First-principles data

DFT (r2SCAN) gives Ga3Cu2Zr2 (I4/mmm) a volume per atom of 16.2 Å^3/atom.

DFT (r2SCAN) gives the (110) surface of EuInN (P4/nmm) a surface energy σ of 0.44 J m⁻².

r2SCAN+rVV10 predicts that ZrSc2N(010) surface (Immm) has a surface energy σ of 1.57 J m⁻².

DFT (r2SCAN) predicts that TbBa2SbO6 (Fm-3m) has a modulus of elasticity in shear of 86 GPa and a Young modulus of 215 GPa.